First-principles data

formula; space group; method; result
Ba₃LaO₄; I4/mmm; r2SCAN meta-GGA; "nearest neighbours (La–O) 2.42 Å; nearest neighbours (Ba–O) 2.71 Å"
Tl₂PdI₂Cl₄; C2/m; r2SCAN+rVV10; "nearest neighbours (Pd–Cl) 2.31 Å; nearest neighbours (I–I) 2.84 Å; nearest neighbours (Tl–Cl) 3.22 Å"
IrAlSi; Amm2; r2SCAN meta-GGA; "nearest neighbours (Ir–Si) 2.40 Å; nearest neighbours (Ir–Al) 2.50 Å"
Mg2V(PO4)(P2O7); P21/c; r2SCAN+U; "nearest neighbours (P–O) 1.49 Å; nearest neighbours (V–O) 1.94 Å; nearest neighbours (Mg–O) 1.95 Å"